Compound  System  Theory  Remark  Result
decomposition of surface-bound BH₂Cl to surface-bound BH₂ and chlorine adatom on Mo(110)  -  harmonic transition-state theory on r2SCAN+rVV10//rev-vdW-DF2  the same calculation in rev-vdW-DF2 missed its lab check on barriers; the saddle has no imaginary mode on a rigid slab  log10 of the forward rate constant in s⁻¹ at 200 °C 11.6; log10 of the forward rate constant in s⁻¹ at 300 °C 11.8; log10 of the forward rate constant in s⁻¹ at 400 °C 12.0; log10 of the reverse rate constant in s⁻¹ at 300 °C, per site at unit coverages 1.9; reactive sticking coefficient at 300 °C (log10) 0.0
reaction Ru(dmbd)(CO)3* + O* → Ru(dmbd)(CO)2* + CO2* on Ru(0001) precovered with 5.0 O per nm²  1.59 nm² cell, dmbd: 2,3-dimethylbutadiene  harmonic transition-state theory on RPBE//rev-vdW-DF2  only an estimate, as no saddle converged; may be too fast, as any rise to the separated fragments isn't counted  log10 of the forward rate constant in site⁻¹ s⁻¹ at 200 °C and unit coverages -4.9; log10 of the forward rate constant in site⁻¹ s⁻¹ at 300 °C and unit coverages -1.6; log10 of the forward rate constant in site⁻¹ s⁻¹ at 400 °C and unit coverages 0.8
decomposition of surface-bound CH₂CH₂CH₂C to surface-bound CHCH₂CH₂C and hydrogen adatom on Ir(111)  -  harmonic transition-state theory on optB88-vdW//rev-vdW-DF2  the same calculation in rev-vdW-DF2 missed its lab check on barriers  log10 of the forward rate constant in s⁻¹ at 200 °C 7.6; log10 of the forward rate constant in s⁻¹ at 300 °C 8.5; log10 of the forward rate constant in s⁻¹ at 400 °C 9.2; log10 of the reverse rate constant in s⁻¹ at 300 °C, per site at unit coverages 8.6
the reaction Rh(CH2CHCH2)(CO)2* + O* → Rh(CH2CHCH2)(CO)* + CO2* on Rh(111)  -  harmonic transition-state theory on optB88-vdW//rev-vdW-DF2  the same calculation in rev-vdW-DF2 missed its lab check on barriers; the path may rise further; only an estimate, as no saddle converged  log10 of the forward rate constant in site⁻¹ s⁻¹ at 200 °C and unit coverages -4.9; log10 of the forward rate constant in site⁻¹ s⁻¹ at 300 °C and unit coverages -1.8; log10 of the forward rate constant in site⁻¹ s⁻¹ at 400 °C and unit coverages 0.4; log10 of the reverse rate constant in s⁻¹ at 300 °C, per site at unit coverages 2.8